First-principles data

rev-vdW-DF2 predicts that atomic silicon adsorbed on the Al–Sc-terminated (111) surface of Al₃Sc (Si coverage 1.1 atoms/nm², lowest-energy site) has a lowest of the three vibrational frequencies of Si (host atoms fixed) of 214 1/cm, a middle of the three vibrational frequencies of Si (host atoms fixed) of 239 1/cm and a ν_max(Si) (highest of 3 modes, fixed host) of 246 1/cm.
rev-vdW-DF2 predicts that Si* on Ta(110) (Si coverage 1.6 atoms/nm², lowest-energy site) has a lowest of the three vibrational frequencies of Si (host atoms fixed) of 164 1/cm, a middle of the three vibrational frequencies of Si (host atoms fixed) of 296 1/cm and a ν_max(Si) (highest of 3 modes, fixed host) of 302 1/cm.
rev-vdW-DF2 gives Si* on Cu(111) (Si coverage 2.0 atoms/nm², lowest-energy site) a lowest of the three vibrational frequencies of Si (host atoms fixed) of 141 1/cm, a middle of the three vibrational frequencies of Si (host atoms fixed) of 147 1/cm and a ν_max(Si) (highest of 3 modes, fixed host) of 288 1/cm.
rev-vdW-DF2 predicts that atomic Si on the Al-terminated θ-CuAl2(001) surface (Si coverage 1.4 atoms/nm², lowest-energy site) has a lowest of the three vibrational frequencies of Si (host atoms fixed) of 203 1/cm, a middle of the three vibrational frequencies of Si (host atoms fixed) of 205 1/cm and a ν_max(Si) (highest of 3 modes, fixed host) of 239 1/cm.